Calculated properties

crystal  system  theory  remark  result
the reaction SiH4* → SiH3* + H* on Si-terminated NbSi2(10-12) precovered with 7.8 CH3 per nm²  1.53 nm² cell  harmonic transition-state theory on RPBE//rev-vdW-DF2  the surface itself rearranges; the layer rearranges into a higher form than its reference, and a lower one may exist; may include a further rebuilding of the surface  log10 of the backward rate constant in s⁻¹ (300 °C, per site at unit coverages) 7.1
step HCHO* → HCO* + H* on p-cymene-precovered Ru(0001) (0.6 p-cymene/nm²)  1.59 nm² cell, cymene: p-cymene  harmonic transition-state theory on r2SCAN+rVV10//rev-vdW-DF2  the same calculation in rev-vdW-DF2 missed its lab check on clean surfaces' barriers; an adsorbed state may be short-lived  log10 of the backward rate constant in s⁻¹ (300 °C, per site at unit coverages) 8.7
formation of SiH₂I* and I* from SiH₂I₂* on the Ni/Si-terminated NiSi(111) slab with Cl preadsorbed at an areal density of 6.9 nm⁻²  1.16 nm² cell  harmonic transition-state theory on r2SCAN+rVV10//rev-vdW-DF2  the same calculation in rev-vdW-DF2 missed its lab check on clean surfaces' barriers; the barrier may be too low, as DFT didn't follow the whole path  log10 of the backward rate constant in s⁻¹ (300 °C, per site at unit coverages) -2.7; log10 of the reaction probability per collision from the gas (300 °C, if the layer doesn't block it) -12.0
reaction Rh(acac)(cod)* + O* → Rh(CH3C(O)CHC(CH2)O)(cod)* + OH* on Rh(100)  acac: acetylacetonate, cod: 1,5-cyclooctadiene  harmonic transition-state theory on RPBE//rev-vdW-DF2  a bond is so stretched that an adsorbate may be little more than its pieces  log10 of the backward rate constant in s⁻¹ (300 °C, per site at unit coverages) -0.3
the reaction RuH(PF3)2* → RuH(PF3)* + PF3* on Al/Ru-terminated RuAl(110)  -  harmonic transition-state theory on rev-vdW-DF2  this method missed its lab check on barriers; a ligand is bound by another atom than usual  log10 of the backward rate constant in s⁻¹ (300 °C, per site at unit coverages) 2.9
the reaction MoHCp2* → MoCp2* + H* on Si-terminated Mo3Si(110)  -  harmonic transition-state theory on optB88-vdW//rev-vdW-DF2  the same calculation in rev-vdW-DF2 missed its lab check on barriers; an adsorbate's ring lies on the surface, and has nearly left its metal  log10 of the backward rate constant in s⁻¹ (300 °C, per site at unit coverages) 11.5
decomposition of TaI* to Ta* and I* on the (101̄2) surface of TaSi₂, Si-terminated and precovered with 15.7 Si per nm²  1.53 nm² cell  harmonic transition-state theory on RPBE//rev-vdW-DF2  the surface itself rearranges; the layer rearranges into a lower form than its reference; an adsorbed state may be short-lived; counts from the reactant's rearranged layer; the top may be too high, as its layer is in a higher form than the reactant's; the layer is metastable  log10 of the backward rate constant in s⁻¹ (300 °C, per site at unit coverages) 11.9
SiH₂I₂* → SiHI₂* + H* on CsCl-type RuSi(110), Ru/Si termination, 6.2 CO per nm² precoverage  0.97 nm² cell  harmonic transition-state theory on optB88-vdW//rev-vdW-DF2  the same calculation in rev-vdW-DF2 missed its lab check on clean surfaces' barriers  log10 of the backward rate constant in s⁻¹ (300 °C, per site at unit coverages) 3.7; log10 of the reaction probability per collision from the gas (300 °C, if the layer doesn't block it) -0.9
reaction Ir(EtCp)* + O* → Ir(cyclo[C(CH2CH2)CHCHCHCH])* + OH* on Ir(100)  -  harmonic transition-state theory on optB88-vdW//rev-vdW-DF2  the same calculation in rev-vdW-DF2 missed its lab check on barriers; an adsorbate's ring lies on the surface, and has nearly left its metal  log10 of the backward rate constant in s⁻¹ (300 °C, per site at unit coverages) 0.0
reaction Cu(hfac)(vtms)* → Cu(CF3C(O)CC(CF3)O)(vtms)* + H* on Al/Cu-terminated θ-CuAl2(101)  hfac: hexafluoroacetylacetonate, vtms: vinyltrimethylsilane, SiC5H12  harmonic transition-state theory on rev-vdW-DF2  this method missed its lab check on barriers; a bond is so stretched that an adsorbate may be little more than its pieces; a much lower path may exist  log10 of the backward rate constant in s⁻¹ (300 °C, per site at unit coverages) -0.6
the reaction Ti(NH3)CpCl3* → TiCpCl3* + NH3* on N/Ti-terminated TiN(100)  -  harmonic transition-state theory on r2SCAN+rVV10//rev-vdW-DF2  the same calculation in rev-vdW-DF2 missed its lab check on barriers; an adsorbed state has a lower form, perhaps behind a barrier  log10 of the backward rate constant in s⁻¹ (300 °C, per site at unit coverages) 10.0
SiH₃-elimination step cyclo[C(CH₃)(SiH₃)CHCHCHCH]* → (MeCp)* + SiH₃* on an Si-terminated ZrSi₂(021) slab (cell axes ordered c < a < b)  -  harmonic transition-state theory on RPBE//rev-vdW-DF2  -  log10 of the backward rate constant in s⁻¹ (300 °C, per site at unit coverages) -4.6; log10 of the reaction probability per collision from the gas (300 °C) -14.2
bond scission step SiH₂I₂* → SiHI₂* + H* on the Co/Si-terminated (100) facet of CoSi decorated with Co adatoms at 20.5 nm⁻²  1.17 nm² cell  harmonic transition-state theory on r2SCAN+rVV10//rev-vdW-DF2  the same calculation in rev-vdW-DF2 missed its lab check on clean surfaces' barriers; the energy of spin polarization is rev-vdW-DF2's; an adsorbed state may be short-lived; the saddle is mainly another motion than the bond's breaking; the slab's lower magnetic state isn't used; further bonds break past the saddle  log10 of the backward rate constant in s⁻¹ (300 °C, per site at unit coverages) -5.4
the reaction SiH3Cl* → SiH2Cl* + H* on Si-terminated tetragonal MoSi2(112) precovered with 19.4 Mo per nm²  1.24 nm² cell  harmonic transition-state theory on r2SCAN+rVV10//rev-vdW-DF2  the same calculation in rev-vdW-DF2 missed its lab check on clean surfaces' barriers; an adsorbed state may be short-lived; the path may rise further; only an estimate, as no saddle converged  log10 of the backward rate constant in s⁻¹ (300 °C, per site at unit coverages) -11.0
Al(CH₃)₃Cl* + NiCl* → Al(CH₃)₂Cl* + Ni(CH₃)Cl* on Ni(111)  -  harmonic transition-state theory on r2SCAN+rVV10//rev-vdW-DF2  the same calculation in rev-vdW-DF2 missed its lab check on barriers; a bond is so stretched that an adsorbate may be little more than its pieces; a pose with a barely broken bond is lower; the path may rise further; the path may not begin at the reactant's pose; only an estimate, as no saddle converged  log10 of the backward rate constant in s⁻¹ (300 °C, per site at unit coverages) 8.6
Co(CH₂CHCH₂)(CO)* → Co(CO)* + CH₂CHCH₂* on Co(0001)  -  harmonic transition-state theory on r2SCAN+rVV10//rev-vdW-DF2  the same calculation in rev-vdW-DF2 missed its lab check on barriers; a ligand is bound by another atom than usual; DFT didn't follow the whole path  log10 of the backward rate constant in s⁻¹ (300 °C, per site at unit coverages) 4.8